{"formula": "PdGe", "sg": "P2₁3", "xc": "DFT-r2SCAN", "remark": "doubtful: the average over energy may be far from the value at the Fermi level itself, and can even change the other way", "density of states within about 0.2 eV of the Fermi level [states/eV per atom]": 0.283}
{"formula": "Au₂AgCuIn₂", "sg": "C2", "xc": "DFT-PBEsol", "remark": "without LO-TO splitting", "highest zone-center phonon frequency [cm⁻¹]": 225}
{"formula": "Ca₂Y₂AgAuTe₆", "sg": "Amm2", "case": "-1% equibiaxial strain in (001)", "xc": "DFT-PBEsol", "volume [Å³ per atom]": 27.8}
{"formula": "Au₂In₃Ag", "sg": "P4̄m2", "xc": "DFT (LDA)", "volume [Å³ per atom]": 21.7}
{"formula": "Hf₂MnN", "sg": "Cmcm", "xc": "optB86b-vdW", "density of states within about 0.2 eV of the Fermi level [states/eV per atom]": 0.591, "spin polarisation near the Fermi level [%]": -1.45, "largest spin moment on one atom [μB]": 3.268}
{"formula": "HfZr3Pd2", "sg": "P4mm", "case": "at 8 GPa", "xc": "DFT-r2SCAN", "lattice constant a [Å]": 3.273, "lattice constant c [Å]": 10.52, "density [g/cm³]": 9.801, "mean distance to the nearest neighbour [Å]": 2.839, "shortest distance from Zr to its first shell of neighbours [Å]": 2.840, "longest distance from Zr to its first shell of neighbours [Å]": 3.650}
{"formula": "Sr₂Ca₂P₂S", "sg": "I4/mmm", "xc": "LDA (VWN)", "remark": "doubtful", "mean electron effective mass [electron masses]": 0.14}
{"formula": "Ca₃Ag₂Ga", "sg": "Cmmm", "xc": "DFT-HSE06", "formation energy [eV per atom]": -0.31}
{"formula": "SbScSe2Te", "sg": "Cm", "xc": "rev-vdW-DF2", "calculated band gap [eV]": 0.56}
{"formula": "Ba2GaVO6", "sg": "Fm-3m", "case": "on the lattice of Ba2GaTaO6", "xc": "DFT-HSE06", "calculated band gap [eV]": 2.71}
{"formula": "Ga₂TeSSe", "sg": "Cc", "xc": "DFT-PBEsol", "static dielectric constant": 9.6}
{"formula": "8H-ZnS", "sg": "P6₃mc", "case": "-1.2% equibiaxial strain in (101̄0)", "experimental value": "unstrained ZnS (8H, P63mc): band gap 3.83 eV", "xc": "DFT-HSE06", "calculated smallest direct gap [eV]": 3.342, "energy relative to the unstrained cell [meV/atom]": 2.455, "mean in-plane stress, positive in tension [GPa]": -1.652}
{"formula": "Mn₂CoSn", "sg": "F4̄3m", "xc": "DFT-PBEsol", "remark": "doubtful", "volume [Å³ per atom]": 13.0}
{"formula": "SrGa₂P₂", "sg": "R3̄m", "xc": "DFT-r2SCAN", "lattice constant a [Å]": 3.919, "lattice constant c [Å]": 25.25, "density [g/cm³]": 4.287, "mean distance to the nearest neighbour [Å]": 2.565, "mean distance from Ga to its 4 nearest neighbours [Å]": 2.447}
{"formula": "Cd₂Zn₅S₇", "sg": "R3m", "xc": "DFT-r2SCAN", "lattice constant a [Å]": 3.891, "lattice constant c [Å]": 67.69, "density [g/cm³]": 4.356, "mean distance to the nearest neighbour [Å]": 2.357}
{"formula": "RhGaS", "sg": "Pmn2₁", "xc": "PET-OMat-S (machine-learned potential)", "formation energy [eV per atom]": -0.49}